Q: What does r2SCAN+U give for MgFeVP₄O₁₄ [P1]?
A: The asymptotic Curie temperature is -5.0 K.

Q: What does r2SCAN give for Sn₂Ni₅La [Immm]?
A: The plasma frequency is 3.29 eV, the rms electron group velocity at EF is 2.78 ×10⁵ m/s, the ρ0 × λ is 14.0 ×10⁻¹⁶ Ω m², the minimum plasma frequency is 2.83 eV, the maximum plasma frequency is 3.95 eV and the ρλ along the most favorable axis is 9.86 ×10⁻¹⁶ Ω m².

Q: What does r2SCAN give for La₇S [Cmcm]?
A: The magnetic moment per atom is 0.0 μB per atom.

Q: What does r2SCAN+U give for MnCu₃Li₄O₈ [R-3m]?
A: The dNN(Mn–O) is 1.91 Å, the dNN(Cu–O) is 1.96 Å and the dNN(Li–O) is 2.06 Å.